Calculated properties

GFN1-xTB (tight binding) gives willemite-II Si3N4 in I-43d (at 1.5 GPa) a calculated smallest direct gap of 4.896 eV. Measurements on Si3N4 (γ, spinel, Fd-3m) at ambient pressure find a band gap of 5.05 eV.
HSE predicts that tetragonal lead titanium oxide in P4mm, No. 99 has a calculated smallest direct gap of 3.914 eV.
HSEsol predicts that ordered HfS<sub>1.25</sub>Te<sub>0.25</sub>Se<sub>0.5</sub> in Cm, No. 8 has a calculated smallest direct gap of 0.600 eV.
GGA-PBEsol gives ordered Mg<sub>0.375</sub>Zn<sub>0.625</sub>O in Cm, No. 8 (-0.75% isotropic strain within the (100) plane) a calculated smallest direct gap of 1.448 eV.